Calculated properties

RPBE ΔSCF on r2SCAN+rVV10 geometries run on bare RuAl(110), surface Ru atom (bonded to 6 Al and 4 Ru, and to 2 C and Ru of the adsorbate; 0.2 Å above the adsorbate-free surface's top heavy atom) beside reacted Ru(EtCp)2 (split into C14H17Ru (on Al and Ru) and H (on Ru)), coverage 1.00 per nm² (remark: its lab check passed, but had no case like this; other products may be lower) finished: ΔEB(Ru 3d5/2) relative to the substrate line = 0.46 eV